In experiments on Cu0.2Au0.8 (alloy), the mean surface energy is 1.14 J/m² (1123 K). hybrid DFT (HSE06) gives the (100) surface plane of Au4Cu [#87] (9.6 Å thin film) (remark: doubtful: it includes the strain energy of another functional's geometry) a surface energy of 1.16 J/m².

PET-OMat-S (machine-learned potential) predicts that the (10-10) surface plane of FeCoSi [#189] (5.1 Å thin film) has a surface energy of 2.36 J/m².

PET-OMat-S (machine-learned potential) predicts that the (110) surface plane of WCu4Al3 [#123] (3.9 Å thin film) has a surface energy of 1.35 J/m².

DFT (r2SCAN) predicts that the (11-20) surface plane of ZrTiNi2Ge2 [#160] (6.0 Å thin film) has a surface energy of 2.30 J/m².

PET-OMat-S (machine-learned potential) predicts that the (110) surface of Ir4Rh4Ni [I4/mmm] (11.3 Å film) has a surface energy of 2.52 J/m².

DFT (r2SCAN) predicts that the (110) surface plane of MnRuCoGa [#216] (4.1 Å thin film) has a surface energy of 1.85 J/m².

DFT-PBEsol gives the (11-20) surface plane of Zr2TiN [#194] (4.8 Å thin film) a surface energy of 2.05 J/m².

GAM predicts that the (110) surface plane of MgGa2 [#139] (6.4 Å thin film) has a surface energy of 0.71 J/m².

hybrid DFT (HSE06) predicts that the (100) surface plane of CuSn2 [#62] (10.7 Å thin film) (remark: doubtful: it includes the strain energy of another functional's geometry) has a surface energy of 0.59 J/m².

WC gives the (10-10) surface plane of BaAuO2 [#166] (10.9 Å thin film) (remark: doubtful: it includes the strain energy of another functional's geometry) a surface energy of 0.65 J/m².

DFT (LDA) predicts that the (010) surface of BaPdIn [C2/m] (4.7 Å film) (remark: doubtful: it includes the strain energy of another functional's geometry) has a surface energy of 0.97 J/m².

PET-OMat-S (machine-learned potential) gives the (110) surface plane of MoAs2 [#36] (9.3 Å thin film) a surface energy of 1.34 J/m².